First-principles data

bare Cu(111) versus amorphous Si2N2O with 1.7 NH2, 3.4 OH and 3.4 NH per nm², initial uptake of HfCl4 after the inhibitor (dimethylamino)trimethylsilane (100 Pa; a layer with a one-molecule gap in each cell wherever it stays), precursor partial pressure 10 Pa
functional: transition-state theory on rev-vdW-DF2//r2SCAN+rVV10 (no better than guessing on published processes)
remark: this method missed its lab check on sticking probabilities; first steps on ideal surfaces, not a film's selectivity; one patch of a glass that a learned potential made; the limits are for a further step that takes 1 s or no time; the slab has a lower form; this approach missed its lab check on selectivity
lower limit of log10 of the uptake rate on Cu(111) over that on Si2N2O (150 °C): -6.1
lower limit of log10 of the uptake rate on Cu(111) over that on Si2N2O (250 °C): -7.1
lower limit of log10 of the uptake rate on Cu(111) over that on Si2N2O (350 °C): -7.8
upper limit of log10 of the uptake rate on Cu(111) over that on Si2N2O (150 °C): 2.7
upper limit of log10 of the uptake rate on Cu(111) over that on Si2N2O (250 °C): 3.1
upper limit of log10 of the uptake rate on Cu(111) over that on Si2N2O (350 °C): 3.2